DFT results

DFT (LDA) run on MgCd₂ZnS₄ (No. 111) (remark: doubtful: it includes the strain energy of another functional's geometry) finished: ΔHf = -0.93 eV atom⁻¹
rMS-RPBEl run on Li₃Zn (No. 225) finished: volume = 17.1 Å3/atom
DFT-r2SCAN run on SiN2 (Pa-3), +2% uniaxial strain along [111], other dimensions held finished: E(ε) − E(0) = 7.934 meV atom⁻¹, uniaxial stress (tension positive) = 17.18 GPa
DFT-PBEsol run on AlB₃N₃P (No. 8) finished: calculated VBM–CBM gap = 0.44 eV
DFT-r2SCAN run on TeO₂ (No. 5), (100) in-plane biaxial strain of +3% finished: static dielectric constant = 17.8 [measured: unstrained TeO2 (P41212): static permittivity 23.44 (single crystal)]
SCAN+rVV10 run on ScZn₂SbS₆ (No. 146) (remark: doubtful: it includes the strain energy of another functional's geometry) finished: ΔHf = -0.84 eV atom⁻¹
DFT-HSE06 run on FeCd3Se4 (P-42m) finished: largest atomic spin magnetic moment = 3.619 μ_B
DFT (LDA) run on Sc₂SSe₂ (No. 71) (remark: without LO-TO splitting) finished: highest Γ-point phonon frequency = 302 cm^-1